DFT results

| Compound | Symmetry | Functional | Result |
|---|---|---|---|
| Ba5Mn6C2P6 | I4/mmm | r²SCAN | atomic volume 23 Å³ per atom |
| TiCs2S3 | Cmcm | r2SCAN+rVV10 | reaction energy for loss of solid sulfur 2.26 eV per S atom; mass fraction released as S in the first step 3.9 % |
| CaHI | P4/nmm | r2SCAN+rVV10 | calculated band gap E_g of an isolated single layer 4.32 eV |
| rock salt-derived NbMg2N3 | C2/m | the RPA on formation and cohesion (on PBEsol's orbitals) | energy of formation from the elements within the RPA -1.09 eV atom⁻¹ |